Simulation summary

HSE12s run on Y2GaSi2 (space group Immm) finished: volume per atom = 20.3 Å3/atom
PET-OMat-S (machine-learned potential) run on ordered Cd0.5Hg0.25Zn0.25Te (space group Cm, monoclinic) finished: volume per atom = 34.7 Å3/atom